Calculated properties

GGA-PBE run on CdSe2Zn (No. 160), (11-20) face, thickness t = 4.2 Å finished: surface energy = 0.2 J/m²
MACE-MPA-0 (machine-learned potential) run on LaPbSn2 (No. 123) finished: bulk modulus = 53 GPa
r²SCAN run on Ba2HfO6Zr (No. 123), vanadium incorporated on the Hf sublattice, sublattice concentration 1/4 finished: lattice constant a = 4.168 Å, lattice constant c = 8.307 Å, mean distance from the doped site to its 6 nearest neighbours = 1.999 Å, change in volume per atom = -1.560 %
GGA-PBEsol run on cubic Na3PS4 finished: formation energy = -0.9 eV per atom
rev-vdW-DF2 run on 2H-Te2W, 2D slab, 3-layer slab finished: ionization potential = 4.8 eV
GGA-PBE run on CHf3N2 (No. 164) finished: density of states within about 0.4 eV of the Fermi level = 0.265 states/eV per atom
GGA-PBE run on BaSb2O6 (P-31m), Ca substituting for Ba, 1 in 6 finished: substitution energy = 0.7 eV
DFT-LDA run on BiSb3Te6, neutral Te-site vacancy (site 3 of 6) in a sheet, 20-atom supercell finished: work function = 4.6 eV
PET-OMat-S (machine-learned potential) run on Ba2AlSb (Amm2) finished: bulk modulus = 28 GPa
r²SCAN run on NaFeAs, (100) film, about 8 Å thick (on the ordered crystal's own axes), with Ga for the outermost As finished: work function = 3.3 eV
DFT-LDA run on rock-salt PbSe, I incorporated on the Se sublattice, 25% I doping finished: lattice constant a = 6.178 Å, mean distance from the doped site to its 6 nearest neighbours = 3.151 Å, change in volume per atom = 6.767 %
PET-OMat-S (machine-learned potential) run on CoNi3Pt2 (No. 12), (1 0 0) face, thickness t = 19.2 Å finished: surface energy = 1.4 J/m²